Simulation summary

Formula  System  Functional  Remark  Result
reaction [Ru(C3H2O4)2(H2O)2]⁻(aq) ⇌ [Ru(C3H2O4)2(OH)(H2O)]²⁻(aq) + H⁺(aq)  ligand, in any protonation state: malonate  ωB97M-V/SMD//B3LYP-D4 with 12 explicit outer waters  this method missed its lab check; the method's mean absolute error on like measurements is 1.6 log units  dissociation constant (pKa, 25 °C) 7.3; ΔG°_rxn(25 °C) 41.9 kJ/mol
ionization of [Pt(C2H3N3)(H2O)3]²⁺ in water to H⁺ and the conjugate base [Pt(C2H3N3)(OH)(H2O)2]⁺  ligand, in any protonation state: 1,2,4-triazole  ωB97M-V/SMD//B3LYP-D4 with 12 explicit outer waters plus a DLPNO-CCSD(T) correction found without them  the same calculation in ωB97M-V/SMD missed its lab check; the method's mean absolute error on like measurements is 1.9 log units  dissociation constant (pKa, 25 °C) 1.8
formation of neutral [Sn(H3SiO4)(OH)(H2O)2] plus H2O and H⁺ from the [Sn(H3SiO4)(H2O)4]⁺ cation in water  ligand, in any protonation state: silicate  LC-ωPBE-D3(BJ)/SMD//B3LYP-D4 with no outer waters and a literature proton hydration energy  the same calculation in ωB97M-V/SMD missed its lab check; the method's mean absolute error on like measurements is 4.1 log units  dissociation constant (pKa, 25 °C) 1.5
ionization of [Au(C2H3O2)(H2O)] in water to its conjugate base [Au(C2H3O2)(OH)]⁻ and H⁺  ligand, in any protonation state: acetate  LC-ωPBE-D3(BJ)/SMD//B3LYP-D4 with no outer waters and a literature proton hydration energy  the same calculation in ωB97M-V/SMD missed its lab check; the method's mean absolute error on like measurements is 4.1 log units  dissociation constant (pKa, 25 °C) 6.3
acid dissociation [Bi(C2H3O2)(H2O)6]²⁺ ⇌ [Bi(C2H3O2)(OH)(H2O)4]⁺ + H2O + H⁺ in water  ligand, in any protonation state: acetate  PBE0-D3(BJ)/SMD//B3LYP-D4 with 12 explicit outer waters  the same calculation in ωB97M-V/SMD missed its lab check; the method's mean absolute error on like measurements is 2.2 log units; a structure keeps a stray imaginary mode  dissociation constant (pKa, 25 °C) 0.6
the aqueous equilibrium [WO2(C2H4O2)2(OH)2] ⇌ [WO2(C2H3O2)2(OH)(H2O)]⁻ + H⁺  ligand, in any protonation state: acetate  PBE0-D3(BJ)/SMD//B3LYP-D4 with 12 explicit outer waters  the same calculation in ωB97M-V/SMD missed its lab check; the method's mean absolute error on like measurements is 2.2 log units  dissociation constant (pKa, 25 °C) -0.9
ionization of [Ag(C3H3O4)(H2O)2] in water to its conjugate base [Ag(C3H2O4)(H2O)2]⁻ and H⁺  ligand, in any protonation state: malonate  ωB97M-V/SMD//B3LYP-D4 with no outer waters and a literature proton hydration energy  this method missed its lab check; the method's mean absolute error on like measurements is 4.1 log units  dissociation constant (pKa, 25 °C) 7.1; ΔG°_rxn(25 °C) 40.6 kJ/mol
the aqueous equilibrium [Co(C2O4)(H2O)4]⁺ ⇌ [Co(C2O4)(OH)(H2O)3] + H⁺  ligand, in any protonation state: oxalate  PBE0-D3(BJ)/SMD//B3LYP-D4 with no outer waters and a literature proton hydration energy  the same calculation in ωB97M-V/SMD missed its lab check; the method's mean absolute error on like measurements is 4.1 log units  dissociation constant (pKa, 25 °C) 0.8
ionization of [Sn(H2PO4)(OH)3(H2O)2] in water to its conjugate base [Sn(HPO4)(OH)3(H2O)2]⁻ and H⁺  ligand, in any protonation state: phosphate  PBE0-D3(BJ)/SMD//B3LYP-D4 with 12 explicit outer waters  the same calculation in ωB97M-V/SMD missed its lab check; the method's mean absolute error on like measurements is 2.2 log units  dissociation constant (pKa, 25 °C) 1.6
H⁺ release from [Bi(NH2OH)(H2O)7]³⁺ to form [Bi(NH2OH)(OH)(H2O)6]²⁺ in aqueous solution  ligand, in any protonation state: hydroxylamine  PBE0-D3(BJ)/SMD//B3LYP-D4 with no outer waters and a literature proton hydration energy  the same calculation in ωB97M-V/SMD missed its lab check; the method's mean absolute error on like measurements is 4.1 log units  dissociation constant (pKa, 25 °C) 1.7
reaction [Ag(C3H2O4)(H2O)]⁻(aq) ⇌ [Ag(C3H2O4)(OH)]²⁻(aq) + H⁺(aq)  ligand, in any protonation state: malonate  ωB97M-V/SMD//B3LYP-D4 with 12 explicit outer waters  this method missed its lab check; the method's mean absolute error on like measurements is 1.6 log units  dissociation constant (pKa, 25 °C) 11.3; ΔG°_rxn(25 °C) 64.4 kJ/mol
formation of neutral [Ce(H3SiO4)2(OH)(H2O)4] plus H2O and H⁺ from the [Ce(H3SiO4)2(H2O)6]⁺ cation in water  ligand, in any protonation state: silicate  LC-ωPBE-D3(BJ)/SMD//B3LYP-D4 with no outer waters and a literature proton hydration energy  the same calculation in ωB97M-V/SMD missed its lab check; the method's mean absolute error on like measurements is 4.1 log units  dissociation constant (pKa, 25 °C) 11.7
reaction [Ta(C2O4)(OH)4]⁻(aq) ⇌ [TaO(C2O4)(OH)3]²⁻(aq) + H⁺(aq)  ligand, in any protonation state: oxalate  LC-ωPBE-D3(BJ)/SMD//B3LYP-D4 with no outer waters and a literature proton hydration energy  the same calculation in ωB97M-V/SMD missed its lab check; the method's mean absolute error on like measurements is 4.1 log units  dissociation constant (pKa, 25 °C) 8.9
reaction [TaO(C3H2O4)(OH)2(H2O)]⁻(aq) ⇌ [TaO(C3H2O4)(OH)3]²⁻(aq) + H⁺(aq)  ligand, in any protonation state: malonate  ωB97M-V/SMD//B3LYP-D4 with no outer waters and a literature proton hydration energy  this method missed its lab check; the method's mean absolute error on like measurements is 4.1 log units  dissociation constant (pKa, 25 °C) 6.6; ΔG°_rxn(25 °C) 37.5 kJ/mol